Q: What does optPBE-vdW give for Pt2Pd8Bi in No. 12 (remark: doubtful: it includes the strain energy of another functional's geometry)?
A: The enthalpy of formation is -0.09 eV per atom.

Task: estimate the LDA result for the (100) surface plane of Sc2Ni2In in No. 127 (10.6 Å film) (remark: doubtful: it includes the strain energy of another functional's geometry).
Answer: surface formation energy 1.74 J/m2

Q: What does vdW-DF-cx give for a neutral sulfur monovacancy (next to 1 Ta and 2 Ti) in TiSnTaS6 in No. 8 (27-atom cell, from the pure elements) (remark: doubtful: it includes the strain energy of another functional's geometry)?
A: The ΔE_f is 2.85 eV.

Q: What does PBEsol give for MgSiPAs in Cc?
A: The minimum optical phonon frequency ω_min at the Γ point (imaginary modes negative) is 85.16 cm⁻¹.

Q: What does r²SCAN give for Zr substituting for In in InS in Pnnm (1 in 16)?
A: The unit-cell parameter a is 4.050 Å, the unit-cell parameter b is 11.39 Å, the c-axis length is 4.001 Å, the mean dopant-site bond length (CN = 4) is 2.549 Å and the volume change per atom is -7.065 %.

Q: What does mTASK give for a (100) film of RbIn4I5 (about 11 Å thick ({310} on the underlying cubic axes))?
A: The computed band gap is 3.43 eV.

Task: estimate the HSE06 result for SrAsP2 in No. 2.
Answer: calculated density 3.965 g/cc, mean nearest-neighbour (NN) spacing 2.434 Å, unit-cell parameter a 4.641 Å, unit-cell parameter b 6.823 Å, c-axis length 7.016 Å and average distance between Sr and its 9 nearest neighbours 3.277 Å

Q: What does r²SCAN give for the (110) surface plane of Ca3Ag2Zn in No. 123 (5.1 Å film)?
A: The computed band gap is 0.00 eV.

Q: What does r²SCAN give for the (110) surface plane of SnSi3C2Ge2 in No. 42 (4.9 Å film)?
A: The mean nearest-neighbour (NN) spacing is 1.994 Å, the geometric slab thickness excluding atomic radii is 3.605 Å and the minimum distance between any two atoms is 1.811 Å.

Q: What does r²SCAN give for the (001) surface plane of SrLaCo in No. 63 (7.9 Å film)?
A: The surface formation energy is 0.55 J/m2.

Task: estimate the r2SCAN+rVV10 result for the (10-10) surface plane of Ni5Si in No. 189 (11.0 Å film).
Answer: N(E) within ~0.2 eV of E_F 1.569 states/eV per atom

Q: What does WC give for a neutral Pt vacancy in TaPt2 in Immm (27-atom cell)?
A: The N(E) within ~0.4 eV of E_F is 0.551 states/eV per atom.

Task: estimate the PBEsol result for WMo2Cr in F-43m.
Answer: v_L (polycrystal) 6.253 km s⁻¹, polycrystalline shear wave velocity 3.417 km s⁻¹ and θ_D from the mean sound velocity 465.8 K

Q: What does MS2 give for Ge substituting for N (site 2 of 3) in Ba2VN3 in Cmce (1 in 12) (remark: doubtful: it includes the strain energy of another functional's geometry)?
A: The energy of substitution is 3.18 eV.

Q: What does AM05 give for a cobalt atom occupying a nickel lattice site (site 1 of 2) in CsNiF3 in No. 160 (1 in 6)?
A: The total magnetization of the cell is 5 Bohr magnetons and the max. atomic spin moment m_s is 2.640 Bohr magnetons.

Q: What does HSE06 give for a (100) film of LaAu2ZnAl (about 8 Å thick)?
A: The N(E) within ~0.2 eV of E_F is 0.529 states/eV per atom.

Task: estimate the r²SCAN result for Ti5Ni6Al in Immm.
Answer: N(E) within ~0.4 eV of E_F 1.016 states/eV per atom

Task: estimate the vdW-DF-cx result for K2NaLiPbO4 in No. 8 (remark: doubtful: it includes the strain energy of another functional's geometry).
Answer: enthalpy of formation -1.51 eV per atom

Q: What does SCAN0 give for orthorhombic CaTiO3 in Pnma?
A: The computed largest gap near E_F is 4.997 eV and the computed occupied-unoccupied gap is 4.997 eV.
Experimentally, it has a band gap of 3.5 eV (perovskite, approximate).

Task: estimate the r²SCAN result for Ag3I2ClBr6 in No. 12.
Answer: harmonic mean of the directional hole effective masses 1.109 m_e and ΔE_mix vs. C2/m AgIBr2 and C2/m AgClBr2 3.845 meV/atom

Q: What does r²SCAN give for the neutral calcium self-interstitial in Ca8BiSb5 in No. 82 (28-atom cell)?
A: The N(E) within ~0.4 eV of E_F is 0.424 states/eV per atom.

Q: What does r²SCAN give for MnNi5AlGa in No. 42?
A: The net spin moment is 0.62 μB/atom.

Task: estimate the HSE06 result for a neutral Cu-on-Au antisite in LaAuCu4 in F-43m (24-atom cell).
Answer: N(E) within ~0.4 eV of E_F 0.374 states/eV per atom

Q: What does rev-vdW-DF2 give for Ta2WMoS8 in No. 187?
A: The elastic tensor component C33 is 58.21 GPa, the elastic tensor component C44 is 11.71 GPa and the Poisson's ratio (Voigt–Reuss–Hill average) is 0.252.